First-principles data

r2SCAN+rVV10 run on low-cristobalite SiO2(101) (single-silanol coverage: 4.9 nm⁻²), band of the Si-O stretch of OH bonded to Si (the higher in wavenumber of 2 such; one mode per cell) at the reacting site before the step Hf-O-H* + SiMe3(NMe2) → Hf-O-SiMe3* + HNMe2 (earlier: HfCl4 binds at O-H and loses Cl as HCl, then H2O replaces the grafted group's Cl with OH, releasing HCl (three times)), computational cell 1.6 nm² in area finished: average bond length for the stretching mode = 1.616 Å, bond-projected interatomic force constant in Cartesian coordinates = 28.1 eV/Å²